trigonal AlSiO3 (P-31m), uniaxially strained by +1% along [1-100] by HSE06+BSE => first bright exciton energy E_X 5.740 eV, n_BSE(589 nm) 1.850
trigonal CoCl3 (P-31m) by G0W0+BSE (remark: doubtful: differences from other cells or methods may come from unequal k-meshes, smearings or other settings) => first bright exciton energy E_X 3.985 eV, photon energy at which the absorption coefficient reaches 10 μm⁻¹ 3.979 eV